First-principles data

Calculations on a complex of substitutional C_B and a neighboring H adatom in an isolated h-BN monolayer with rev-vdW-DF2 (remark: the same atoms are lower as another defect; one charge is never the lowest in HSE06 (negative U); such values missed their lab check) yield a transition level above valence band (+2/+1) of -1.21 eV and a transition level relative to the vacuum level (+2/+1) of -7.19 eV.
With HSE06 hybrid DFT, we obtain for Si on Hf's site in monoclinic HfO2 (P21/c) (net spin 1 μB at charge -1 and 0 μB at charge -2) a transition level above valence band (-1/-2) of 5.00 eV and a transition level below conduction band (-1/-2) of 0.72 eV.